Within MACE-MPA-0 (machine-learned potential), Ge3 Si5 Sn2 [R3m, no. 160] (-0.75% biaxial strain in the (0001) plane) is found to have an E_strain of 1.134 meV atom⁻¹ and an avg. in-plane stress (+ = tension) of -1.021 GPa.